1. MoO2Cl2 (Pmc21), sheet, 1 layer: LAK ionization potential 8.5 eV
2. tetragonal LiMgBN₂ (No. 119), (100) surface, 7.6 Å film: revTPSS ionization potential 4.7 eV
3. BiInSb2Te6 (Pm), sheet, 1 layer: rev-vdW-DF2 (remark: doubtful) ionization potential 5.2 eV
4. BaMgAsF, (100) film, about 11 Å thick (on the ordered crystal's own axes), with Bi for the outermost As: DFT (r2SCAN) ionization potential 3.2 eV
5. GeSi3 (I-42d), (110) surface, 7.8 Å film, hydrogen-capped: TASK ionization potential 4.8 eV
6. rhombohedral In₂S₂Se (No. 166), atomically thin sheet, 1 layer: HSEsol ionization potential 7.0 eV
7. hexagonal NaO (No. 194), (112̄0) surface, 3.7 Å film: hybrid DFT (HSE06) ionization potential 3.3 eV
8. Ba2AgSbO6 (I4/m), (100) surface, 11.2 Å film: hybrid DFT (HSE06) ionization potential 6.6 eV
9. Al2VO5 (Cmcm), (001) surface, 14.3 Å film: hybrid DFT (HSE06) ionization potential 7.4 eV
10. monoclinic Pt₃SeS₅ (No. 8), atomically thin sheet, 1 layer: rev-vdW-DF2 (remark: doubtful) ionization potential 6.1 eV
11. MgHgZn2Te4 (P3m1), (11-20) surface, 4.4 Å film: DFT (r2SCAN) ionization potential 5.8 eV
12. orthorhombic ordered Sn₀.₂₅Si₀.₂₅Ge₀.₅ (No. 44), (110) surface, 11.8 Å film, hydrogen-capped: DFT (r2SCAN) ionization potential 4.6 eV